Simulation summary

Calculations on Ag3 Sc2 Te6 Y1 in C2/m, #12 with r2SCAN+rVV10 shifted to the HSE06 gap yield a computed onset above band gap of 0.56 eV, an onset of direct absorption at 10 per μm of 2.09 eV, a direct absorption at 589 nm of 11 per μm and an efficiency of an ideal solar cell 0.5 μm thick by direct absorption of 17.1 %.
With r2SCAN shifted to the HSE06 gap + spin-orbit coupling, we obtain for Bi2 Ca2 O1 Sr2 in I4/mmm, #139 a computed onset above band gap of 0.18 eV, an onset of direct absorption at 10 per μm of 1.93 eV, a direct absorption at 589 nm of 13 per μm and an efficiency of an ideal solar cell 0.5 μm thick by direct absorption of 22.8 %.
Calculations on Ba3 Bi1 O9 Pu2 in P-3m1, #164 with r2SCAN shifted to the HSE06 gap yield a computed onset above band gap of 0.42 eV, an onset of direct absorption at 10 per μm of 2.96 eV, a direct absorption at 589 nm of 0.00 per μm and an efficiency of an ideal solar cell 0.5 μm thick by direct absorption of 11.1 %.
Calculations on alpha-MnTe in P6_3/mmc, #194 with r2SCAN+rVV10 shifted to the HSE06 gap yield a computed onset above band gap of 0.85 eV, an onset of direct absorption at 10 per μm of 2.31 eV, a direct absorption at 589 nm of 0.00 per μm and an efficiency of an ideal solar cell 0.5 μm thick by direct absorption of 10.2 %.
With r2SCAN shifted to the HSE06 gap, we obtain for AgSe in P-1 a computed onset above band gap of 0.22 eV, an onset of direct absorption at 10 per μm of 1.33 eV, a direct absorption at 589 nm of 18 per μm and an efficiency of an ideal solar cell 0.5 μm thick by direct absorption of 17.0 %.
With r2SCAN+rVV10 shifted to the HSE06 gap, we obtain for C10H7BF2N2O2 in P-1, #2 a computed onset above band gap of 0.06 eV, an onset of direct absorption at 10 per μm of 3.32 eV, a direct absorption at 589 nm of 0.00 per μm and an efficiency of an ideal solar cell 0.5 μm thick by direct absorption of 2.6 %.
Calculations on RbTb2Ag3Te5 in Cmcm with r2SCAN+rVV10 shifted to the HSE06 gap (remark: 4f levels left out) yield a computed onset above band gap of 0.51 eV, an onset of direct absorption at 10 per μm of 2.48 eV, a direct absorption at 589 nm of 2.0 per μm and an efficiency of an ideal solar cell 0.5 μm thick by direct absorption of 16.4 %.
Calculations on Cr3 Mn3 O16 V2 in P1, #1 with r2SCAN+U shifted to the HSE06 gap yield a computed onset above band gap of 0.05 eV, an onset of direct absorption at 10 per μm of 2.13 eV and an efficiency of an ideal solar cell 0.5 μm thick by direct absorption of 22.3 %.